First-principles data

At the HSE12s level, AuAg2Sn4 (C2/m) (-1.5% biaxial strain in the (001) plane) shows an electronic density of states near the Fermi level (within about 0.2 eV) of 0.330 states/eV per atom. At the PBEsol level, GdAu2Pb (Fm-3m) shows an electronic density of states near the Fermi level (within about 0.2 eV) of 0.497 states/eV per atom, an avg. Fermi velocity v_F of 6.970 10⁵ m/s, a spin polarization near the Fermi level of -30.69 %, a Hill-averaged shear modulus G_H of 20.58 GPa, a Hill Young's modulus E_H of 57.43 GPa and an elastic constant C11 of 101.4 GPa. According to TM, CoFePdNi (P2/m) has an electronic density of states near the Fermi level (within about 0.2 eV) of 0.681 states/eV per atom, an avg. Fermi velocity v_F of 3.794 10⁵ m/s, a spin polarization near the Fermi level of -59.66 % and a highest spin magnetic moment among all atomic sites of 2.859 Bohr magnetons. At the r2SCAN level, HfNiGe2 (Pmn2_1) (+1.5% biaxial strain in the (100) plane) shows an electronic density of states near the Fermi level (within about 0.2 eV) of 0.394 states/eV per atom, a strain energy of 3.839 meV atom⁻¹ and a mean in-plane normal stress in the tension-positive convention of 2.659 GPa. According to r2SCAN+rVV10, Pd6SbTe2 (I4mm) (+0.5% biaxial strain in the (001) plane) has an electronic density of states near the Fermi level (within about 0.2 eV) of 0.486 states/eV per atom, a strain energy of 0.044 meV atom⁻¹ and a mean in-plane normal stress in the tension-positive convention of 0.486 GPa. At the r2SCAN+SOC level, CaRh3Ge2 (P6/mmm) (remark: doubtful) shows an electronic density of states near the Fermi level (within about 0.2 eV) of 0.302 states/eV per atom. At the HSE06 level, Pt3Ag5 (P4/mmm) (remark: doubtful) shows an electronic density of states near the Fermi level (within about 0.2 eV) of 0.442 states/eV per atom. At the AM05 level, Ir2CoNiAl4 (P4mm) shows an electronic density of states near the Fermi level (within about 0.2 eV) of 0.383 states/eV per atom, a spin polarization near the Fermi level of 13.62 % and a highest spin magnetic moment among all atomic sites of 0.441 Bohr magnetons. According to PBEsol, ordered AlAs0.8Sb0.2 (R-3m) (remark: doubtful) has an electronic density of states near the Fermi level (within about 0.2 eV) of 0.317 states/eV per atom. At the BLYP level, MoWCo4Ni2 (Cmmm) shows an electronic density of states near the Fermi level (within about 0.2 eV) of 1.152 states/eV per atom. At the HSE06 level, Hf2NbAl (Cmcm) (-3% uniaxial strain along [001], other dimensions held) shows an electronic density of states near the Fermi level (within about 0.2 eV) of 0.599 states/eV per atom, a strain energy of 13.31 meV atom⁻¹ and an applied uniaxial stress (σ > 0 for tension) of -7.229 GPa. At the LDA (VWN) level, Y2Pt4PbGa (P-3m1) shows an electronic density of states near the Fermi level (within about 0.2 eV) of 0.562 states/eV per atom. According to r2SCAN, Fe2PtAl3 (P4/mmm) has an electronic density of states near the Fermi level (within about 0.2 eV) of 0.677 states/eV per atom, a spin polarization near the Fermi level of -33.62 % and a highest spin magnetic moment among all atomic sites of 0.148 Bohr magnetons. At the HSE06 level, Ta4Mo2C3 (P3m1) (on the lattice of Ta4Cr2C3) shows an electronic density of states near the Fermi level (within about 0.2 eV) of 0.246 states/eV per atom, a Hill-averaged shear modulus G_H of 193.5 GPa, a Hill Young's modulus E_H of 496.3 GPa, an elastic constant C11 of 649.7 GPa, an elastic constant C12 of 222.6 GPa and an elastic constant C13 of 245.6 GPa. At the PBEsol level, φ-AgIn2 (+0.5% uniaxial strain along [110]) shows an electronic density of states near the Fermi level (within about 0.2 eV) of 0.392 states/eV per atom. At the HSE12+SOC level, Au2Cu3NiGa2 (Amm2) shows an electronic density of states near the Fermi level (within about 0.2 eV) of 0.236 states/eV per atom.